crystal	symmetry	case	theory	remark	result
beta-Ga2O3	C2/m	Ca on Ga's site next to interstitial H	HSE06	-	complex binding energy (positive means attraction) for Ca_Ga^× + H_i^• → (Ca_Ga–H_i)^• 0.52 eV; complex binding energy (positive means attraction) for Ca_Ga′ + H_i^• → (Ca_Ga–H_i)^× 0.81 eV
Zn3SeS2	Cc	antisite S on the Zn sublattice, Wyckoff position 4a (0.02, 0.41, 0.01)	r2SCAN with HSE06 band edges	-	emission bandwidth at room temperature for hole capture by a center of charge -1 0.52 eV
MgHgO2	R-3m	H interstitial defect	DD-RSH-CAM	further charges may be stable	(0/+) defect level above the top of the valence band 3.47 eV; (0/+) defect level below the bottom of the conduction band 0.83 eV
Mg2CdZnO4	I-42m	Cd on Zn's site, in the growth that favours it most	r2SCAN with HSE06 band edges	further charges may be stable	formation energy (E_F = E_g/2) 0.45 eV